DFT results

orthorhombic Cu2GeSe3(100) (6.0 Å film) was studied in PBEsol, where its mean distance to the nearest neighbour equals 2.345 Å, its distance between the film's outermost nuclei equals 4.483 Å and its shortest distance between two atoms equals 2.319 Å.